Calculated properties

## NbMoSn4 (space group I4/mcm), Al substituting for Sn, 6.25% Al
HISS results
density of states within about 0.4 eV of the Fermi energy: 0.439 states/eV per atom

## Y3CuSiSe7 (space group P6_3), point defect Li_{i}×, 24-atom simulation cell
r2SCAN+D3(BJ) results
remark: doubtful
net spin magnetisation per cell: 0.377 μ_B
maximum spin magnetic moment on a single atom: 0.075 μ_B

## Ta2W3 (space group P4/mmm)
HSE12 results
density of states within about 0.2 eV of the Fermi energy: 0.481 states/eV per atom

## NaAg2Cl3(100) surface (space group I4/mmm), 7.8 Å thick
r2SCAN+rVV10 results
surface energy γ: 0.5 J m-2

## Li2SiO3 (space group Cmc21)
HSE06 results
calculated widest band gap in the vicinity of the Fermi level: 7.199 eV
calculated HOMO-LUMO gap: 7.199 eV

## AlB2AsPSb (space group Cm)
LMBJ results
remark: doubtful
average electron effective mass: 0.35 m_0

## CaIr2In7 (space group I4/mmm), point defect V_{Ir}×, 30-atom supercell, referenced to the pure elements
optB88-vdW results
remark: doubtful: it includes the strain energy of another functional's geometry
formation enthalpy: 0.3 eV

## Cu2CdGeTe4 (space group I-42m), point defect Mg_{Cd}, substituted fraction x = 1/4
PBEsol results
ΔE_sub: -0.8 eV